PBEsol predicts that Ca3NF3 (Pm-3m) has a bulk modulus of 81 GPa. PBEsol predicts that ScZr2N3 (P-3m1, trigonal) has a bulk modulus of 249 GPa.